Calculated properties

formula  space group  functional  remark  result
HfNbC  R3m, #160  PET-OMAD-S (machine-learned potential)  without LO-TO splitting  top optical phonon 608 cm-1
BaMgTe2  Cm, #8  r²SCAN+D4  -  volume 33.8 Å³/atom
CaLa2Ga3  P4/mmm, #123  BEEF-vdW  -  lowest optical phonon at the zone centre (negative if imaginary) 83.01 cm⁻¹
MgPtAgIn  F-43m, #216  rSCAN  -  density of states within about 0.2 eV of the Fermi level 0.278 states/eV per atom; mean Fermi velocity 12.26 10⁵ m/s
AgCu2Al  P4/mmm, #123  DFT-r2SCAN  without LO-TO splitting  top optical phonon 265 cm-1
LaLuScMg3  I4/mmm, #139  DFT-PBEsol  -  lowest optical phonon at the zone centre (negative if imaginary) 53.40 cm⁻¹
BaPb2SnTe4  P2/m, #10  DFT-PBEsol  -  lowest optical phonon at the zone centre (negative if imaginary) -28.65 cm⁻¹
HgGeF6  R-3  r²SCANh+SOC  -  computed band gap 4.37 eV